| Compound | System | Functional | Surface energy σ [J/m2] |
|---|---|---|---|
| thortveitite-type Co2As2O7 | (110) surface plane, 14.9 Å thick film | r²SCAN | 0.46 |